In4Ga3Sb7 (Imm2), neutral Ga-site vacancy (VGa) (site 2 of 3), 28-atom cell, chemical potentials of the pure elements by MACE-MPA-0 (machine-learned potential) -> formation energy E_f 1.53 eV
Ti2Nb3N5 (C2/m) by mBEEF -> density of states N(E) averaged over approximately EF ± 0.2 eV 0.420 states/eV per atom
Ir3Si7 (Im-3m), neutral Ir-site vacancy (VIr), 40-atom supercell, Ir-rich conditions by r2SCAN meta-GGA -> formation energy E_f 5.19 eV
(010) RhNi3Si2 surface (Pmc2_1), 13.8 Å thick by DFT-LDA -> density of states N(E) averaged over approximately EF ± 0.2 eV 0.317 states/eV per atom
Hg2Zn3Te5 (Cm) by r2SCAN meta-GGA -> cell length a 14.74 Å, cell parameter along the b axis 4.439 Å, cell parameter along the c axis 10.90 Å
AgCuZnSnTe4 (I-4), Ga replacing Zn (GaZn), 1 out of 5 by r2SCAN+SOC (remark: doubtful: it includes the strain energy of another functional's geometry) -> energy of substitution 0.41 eV
Sc2FeCo3 (R-3m) by r2SCAN meta-GGA -> density of states N(E) averaged over approximately EF ± 0.4 eV 0.693 states/eV per atom, electron spin polarization in an energy window around EF -43.69 %, max. atomic spin moment ms 2.601 μB
MgNbPt2 (P4/mmm), (110) surface, 10.1 Å film by r2SCAN+SOC -> electron work function 4.42 eV
ScSbSe3 (R3m), nanosheet, 1L nanosheet by r2SCAN+rVV10 (remark: doubtful) -> ionization potential (IP) 6.54 eV
Ir3Ni5 (Cmmm) by MS0 -> density of states N(E) averaged over approximately EF ± 0.4 eV 1.263 states/eV per atom
Se8Te3O (C2) by M06-2X (remark: doubtful) -> absorption edge at α = 10 μm⁻¹ 3.732 eV
Mg2Cd3HgTe6 (P-4m2), neutral Cd-on-Te antisite (site 2 of 3), 24-atom cell, from the pure elements by r2SCAN meta-GGA -> formation energy E_f 3.94 eV
(100) LuAu3 surface (Pmmn), 9.8 Å thick by GGA-PBEsol -> electron work function 4.32 eV
Cu5Zn2Al (I4/mmm) by GGA-PBEsol -> frequency of the lowest Γ-point optical mode (negative values denote imaginary frequencies) 130.7 cm⁻¹
Rb2InBiBr4Cl2 (P1) by HLE16 -> electron band mass 0.59 m_0
V12Al3Ge (Pmmm) by r2SCAN+D3(BJ)-ATM -> density of states N(E) averaged over approximately EF ± 0.4 eV 1.277 states/eV per atom
Hg2Mo2O7 (P2/c), Cd replacing Hg (CdHg), 1 out of 8 by HSE06 hybrid DFT -> cell length a 5.999 Å, cell parameter along the b axis 4.023 Å, cell parameter along the c axis 14.70 Å, mean shortest interatomic distance from the doping site 2.115 Å, per-atom volume change ΔV/V0 -0.908 %
La2PdZn (P21/m) by BLYP (remark: doubtful: it includes the strain energy of another functional's geometry) -> ΔEf -0.62 eV atom⁻¹
LiAgAl2S4 (I-4), P replacing S (PS), 1 out of 16 by r2SCAN+D3(BJ)-ATM -> total spin moment per cell 1 μB, max. atomic spin moment ms 0.370 μB
(010) ScNiGe surface (Pnma), 6.1 Å thick by GGA-PBEsol -> surface formation energy 1.93 J/m2
TiWRu3Co2Ni (I2_12_12_1) by PET-OMat-S (machine-learned potential) -> bulk modulus K 233 GPa
CrMo2CN2 (P-6m2), S replacing N (SN), 1 out of 8 by r2SCAN meta-GGA (remark: doubtful: the cells may be in different spin or electronic states, so their differences needn't come from the stated change) -> cell length a 2.896 Å, cell parameter along the c axis 8.350 Å, per-atom volume change ΔV/V0 6.330 %
MgLa2Sn9 (P4/mmm), Pb substituting for Sn (site 3 of 4), 1 in 18 by SevenNet-l3i5 (machine-learned potential) -> energy of substitution 0.18 eV
thallium monofluoride (Pmmn) by WC (remark: doubtful: it includes the strain energy of another functional's geometry) -> ΔEf -1.70 eV atom⁻¹; vs experimental value: TlF (Pbcm): formation enthalpy = -324.6 kJ/mol, or -1.682 eV/atom (298 K)